At the AM05 level, Ga substituting for In (site 4 of 4) in In2BAs3 (P3m1) (1 in 16) (remark: doubtful: it includes the strain energy of another functional's geometry) shows a substitution energy E$_{sub}$ of -0.5 eV.

According to PBEsol, AgAsLi$_2$S$_4$ (I-42m) has a lowest zone-center optical phonon frequency (negative if imaginary) of 48.80 cm⁻¹.

According to r²SCAN, a neutral Ta vacancy in Nb$_6$PdTa (I4/mmm) (32-atom cell) has a density of states within about 0.4 eV of the Fermi energy of 0.942 states/eV per atom.

According to HISS, the (11-20) surface of Hg3ZnTe4 (R3m) (6.8 Å film) has an electron affinity of 3.8 eV.

According to DD-PBE0, a neutral Pt vacancy in F$_6$Li$_2$Pt (P4$_2$/mnm) (36-atom cell) (remark: doubtful: the k-mesh, or the interpolation on it, may be too coarse) has a calculated HOMO-LUMO gap of 1.480 eV.

At the PET-OMat-S+D3(BJ) (machine-learned potential) level, KO$_2$Y(11-20) (P6$_3$/mmc) (8.6 Å film) shows a surface energy of 1.3 J/m².

According to PBEsol+DMFT, Os substituting for Fe (next to 12 Fe and 2 Si) in Fe2Si (P4/mmm) (1 in 16) has a maximum PM-phase persistent d-shell moment of 2.203 Bohr magnetons and a largest instantaneous d-shell magnetic moment of 2.556 Bohr magnetons.

At the r²SCAN level, a neutral Ti vacancy (site 1 of 3) in Co$_6$ScTi$_5$ (Immm) (24-atom cell, from the pure elements) shows an E$_{form}$ of 3.1 eV.

According to r²SCAN, CrFeSiV (F-43m) (remark: doubtful) has a mean atomic volume of 11 Å³ per atom.

According to r²SCAN, FePd$_3$Ti$_4$(110) (P4/mmm) (4.0 Å film) (remark: doubtful) has a surface energy of 1.8 J/m².

At the r²SCAN level, Co$_2$Cu$_5$ (C2/m) shows a mean atomic volume of 11 Å³ per atom.

According to r²SCAN, InPtZnZr(110) (F-43m) (4.6 Å film) has a surface energy of 1.2 J/m².